Calculated properties

crystal; space group; method; lowest optical phonon frequency at Γ (imaginary shown as negative) [cm⁻¹]
Fe2Sb3; No. 167; PET-OMat-S (machine-learned potential); 74.01